Calculated properties

LiEuB3S6 in Cc | r2SCAN shifted to the HSE06 gap | 589 nm refractive index for polarization 5° off the c-axis 2.00 | refractive index n along [010] at λ = 589 nm 2.30 | index of refraction at 589 nm approximately perpendicular to the bc-plane 2.32
CoFeGe2O6 in No. 15 | r2SCAN+U shifted to the HSE06 gap | refractive index for 589 nm light polarised at an angle of 34° to the a-axis 1.97 | refractive index n along [010] at λ = 589 nm 1.98 | 589 nm refractive index for polarization 44° off the c-axis 2.03
Li3Y3ZrSe8 in No. 166 | r2SCAN shifted to the HSE06 gap | ordinary-ray index of refraction at a wavelength of 589 nm 2.94 | index of refraction for c-polarized light (589 nm) 2.66
C14H10S5 in P-1 | r2SCAN+rVV10 shifted to the HSE06 gap | index of refraction at 589 nm along a principal axis tilted 32° from b 1.71 | 589 nm refractive index for polarization 35° off the c-axis 2.15 | refractive index for 589 nm light polarised at an angle of 24° to the a-axis 2.28